According to PBE0-D3(BJ) on r2SCAN+rVV10 geometries, one Ne atom in amorphous Ga2O3 (at one cell's bottleneck, in a ring of 5 Ga and 5 O atoms, centred 1.52 Å from the nearest atom of the undisturbed glass, closest contact Ne to O 2.22 Å) (remark: not checked against measurements; a learned potential made the glass; bonds of the glass change) has a barrier to permeation (highest point of the easiest path through the glass, relative to the free gas) of 2.42 eV and a barrier to diffusion (highest point of the easiest path through the glass, relative to the lowest site) of 2.39 eV.
According to transition-state theory on RPBE//r2SCAN+rVV10, the reaction O-SiMe(OMe)2* + H2O → O-SiMe(OH)(OMe)* + MeOH (co-reactant's ligand exchange; following O-H* + SiMe(OMe)3 → O-SiMe(OMe)2* + MeOH; the grafted Si is bonded to one O of the surface) on (101)-oriented alpha-cristobalite SiO2 with a silanol number of 4.9 OH/nm2 (all single silanols) (simulation cell of area 1.63 nm²) (remark: r2SCAN+rVV10 missed its lab check on barriers; a higher saddle may lie on the way) has a log10 of the rate of crossing the barrier in s⁻¹ (from the gas at 1 Torr, per free site, 100 °C) of -14.9, a log10 of the rate of crossing the barrier in s⁻¹ (from the gas at 1 Torr, per free site, 200 °C) of -11.7, a log10 of the rate of crossing the barrier in s⁻¹ (from the gas at 1 Torr, per free site, 300 °C) of -9.6, a log10 of the rate of crossing the barrier in s⁻¹ (from the gas at 1 Torr, per free site, 400 °C) of -8.1, a log10 of the rate constant of crossing the barrier in s⁻¹ (from the adsorbed state, 100 °C) of -7.6 and a log10 of the rate constant of crossing the barrier in s⁻¹ (from the adsorbed state, 200 °C) of -3.7.
According to ωB97X-D3(BJ), the transition state of the gas-phase ligand exchange Rh(hfac)(CO)2 + Si2H6 → RhH(CO)2 + CF3C(O)CHC(CF3)OSiH2SiH3 (singlet path, step 2 of 2; hfac: hexafluoroacetylacetonate) has a magnitude of the imaginary frequency of 119 cm-1, a Rh-Si distance (additional bond between the two reactants) of 2.45 Å, a Rh-Si Mayer bond order (additional bond between the two reactants) of 0.66 and a total Hirshfeld charge on the first reactant's atoms of 0.12 e.
According to r²SCAN, an added oxygen atom in amorphous Ni50Zr50 (in one cell, at the highest saddle of the easiest endless path, with nearby atoms Ni 1.99, Zr 2.08, Zr 2.21, Zr 2.46, Zr 2.50 Å away, without zero-point energy) (remark: not checked against measurements; for H in metallic glasses such barriers are mostly above the measured ones; a learned potential made the glass) has an activation energy of permeation (per atom, from triplet O2 gas) of -3.61 eV.
According to PBEsol ΔSCF on r2SCAN+rVV10 geometries, a Zr atom (in C7H12NZr; bonded to H, N and 5 C, and to 2 O of the surface) of the adsorbed product of the step O-Zr(C5H5)(NMe2)2* → O-ZrH(C5H5)(NMe2)* + MeN=CH2 (earlier: ZrCp(NMe2)3 binds at O-H and loses NMe2 as HNMe2) on OH-terminated m-ZrO2(-111) (4.5 bridging OH nm⁻²) (adsorption density 0.75 nm⁻²) (remark: its lab check passed, but had no case like this; the product may have lower forms; less sure for a transition metal in a compound) has a core-level Zr 3d5/2 binding-energy shift (relative to the substrate's own line) of -0.61 eV.
According to rev-vdW-DF2, the reaction CH2OH* → CH2* + OH* on Al-terminated Ni2Al3(10-11) (remark: this method missed its lab check) has an activation barrier from the adsorbed reactant of 0.60 eV.
At the harmonic transition-state theory on rev-vdW-DF2 level, the Br-loss step CH3Br* → CH3* + Br* on the ScSi(010) slab (Sc/Si-terminated, bulk cell edges c < a < b) (remark: this method missed its lab check on barriers) shows a log10 of the backward rate constant in s⁻¹ (300 °C, per site at unit coverages) of -9.9 and a log10 of the reaction probability per collision from the gas (300 °C) of 0.0.
According to rev-vdW-DF2, the band of the skeletal bend at C bonded to three C, Pt and Ru (mixed with the C-C stretch of CH2 bonded to C and Ru; rock of CH2 bonded to C and Ru; the highest in wavenumber of 4 such; one mode per cell) at the reacting site after the step Pt(MeCp)Me3 → C9H15Pt* + H* (Pt(MeCp)Me3 dissociates at a C-H bond of the ring's methyl) on (2×2)-O/Ru(0001), 0.25 ML in hcp hollow sites (simulation cell of 1.0 nm²) (remark: such values missed their lab check in r2SCAN+rVV10; the product may have lower forms) has a harmonic wavenumber of 623 cm-1.
At the r2SCAN-D4/SMD//B3LYP-D4 level, Ge–O bond cleavage of the Ge(GeH3)3–OGeH3 cluster (native GeOx model) by HF in water (plus 3 explicit H2O, etchant conc. 1 M, proceeding associatively) (remark: this method missed its lab check; no saddle was found, so a constrained structure stands in for it) shows a Gibbs energy of the first transition state relative to the separated reactants (Ge-F forms, 25 °C) of 76.9 kJ/mol and a Gibbs energy of the second transition state relative to the separated reactants (Ge-O breaks, 25 °C) of 25.2 kJ/mol.
At the r2SCAN ΔSCF on r2SCAN+rVV10 geometries level, a surface Hf atom (bonded to 3 O and 4 F, and to F of the adsorbate; 2.0 Å below the adsorbate-free surface's top heavy atom) beside reacted SF4 (split into F3S (with no bond to the surface) and F (on Hf)) on fluorinated (-111) facet of m-HfO2 (θ_F = 18.3 nm⁻²) (adsorption density 0.76 nm⁻²) (remark: its lab check passed, but had no case like this; the surface is metastable, as it has a lower form; its calibration, in a metal, may not carry over; other products may be lower; less sure for a transition metal in a compound) shows a core-level Hf 4f7/2 binding energy (from the vacuum level of the adsorbate-free surface, calibrated to one measured line) of 24.85 eV.
According to harmonic transition-state theory on RPBE//rev-vdW-DF2, Rh(acac)(CO)2(a) → Rh(acac)(CO)(a) + CO(a) over Rh(111) carrying a preadsorbed Zn layer of 15.9 per nm² (1.57 nm² cell, acac: acetylacetonate) (remark: may be too fast, as any rise to the separated fragments isn't counted; the reactant is unbound in this method, so this means little) has a log10 of the forward rate constant in s⁻¹ (200 °C) of 3.4, a log10 of the forward rate constant in s⁻¹ (300 °C) of 5.0 and a log10 of the forward rate constant in s⁻¹ (400 °C) of 6.2.
At the GGA-PBEsol level, Hf0.5Zr0.5O2:Mg (Pca2₁, 3.12% cation-site substitution, 1.56% of O sites vacant for charge balance) (Zr16Hf15MgO63 SQS (one configuration), (001) film strained biaxially by +1%, collective polarization reversal with role reversal of polar and spacer layers) (remark: the same calculation in r2SCAN+rVV10 missed its lab check; real films switch at far lower fields) shows an intrinsic coercive field from the path's steepest slope (forward) of 25.7 MV/cm and an intrinsic coercive field from the path's steepest slope (backward) of 30.3 MV/cm.
At the HSE06 on r2SCAN geometries level, an O atom (bonded to 3 In and 1 Ga; 3.09 Å from the defect) (the higher in coupling of 2 such) at interstitial H (charge +1; as a hydroxyl; nearest metals Ga at 2.4 Å, In at 2.6 Å, Ga at 2.7 Å, Ga at 3.1 Å and Ga at 3.2 Å) in amorphous InGaZnO_x (In/Ga/Zn molar ratio 3/2/1) (remark: such values missed their lab check; a learned potential made the glass; includes a lasting rearrangement of the glass) shows a quadrupole coupling C_Q of ¹⁷O of 3.66 MHz.
At the ωB97M-V//ωB97X-D3(BJ) level, the gas-phase ligand exchange SiH3N(CH3)2 + SiH(CH3)3 → SiH4 + Si(CH3)3(N(CH3)2) shows a Eckart tunneling factor at the highest transition state (100 °C) of 1, a Eckart tunneling factor at the highest transition state (200 °C) of 1, a Eckart tunneling factor at the highest transition state (300 °C) of 1 and a Eckart tunneling factor at the highest transition state (400 °C) of 1.
At the r2SCAN on r2SCAN+rVV10 geometries level, the reaction Si-O + CH3OH → Si-OCH3 + H-O of one molecule with one Si-O bond in methyl-terminated OSG (SiCOH) with Me/Si = 1.0 (Si22C22O33H66 cell) (single typical site: bond length 1.62 Å, Si under attack with 3 O and 1 C neighbors, departing O with 2 Si neighbors and a bond angle of 132°) (remark: not checked against measurements; the glass is a bond-switching model) shows an energy of the molecule beside the bond before it reacts (relative to the free gas and the empty glass) of -0.24 eV.
At the HISS level, O interstitial defect in amorphous In2O3 (site hosting a peroxide (O–O) dimer at q = 0, O neighbours In at 2.21, 2.42 Å and O neighbours In at 2.25, 2.32, 2.56 Å, n-type limit with EF at the CBM, O chemical potential from ½O2) (remark: a learned potential made the glass; not checked against measurements, and a related check on crystals missed; a single hole may be bound too weakly; one site in one model) shows a formation energy (charge -1) of -0.41 eV.